Computed values

cubic Dy2O3, Mg at the Dy position, lattice site of multiplicity 8 and Wyckoff letter a, bonded to 6 O, bond lengths averaging 2.28 Å | DD-RSH-CAM | Δr(Mg) from the lattice site, q = +3 0.49 Å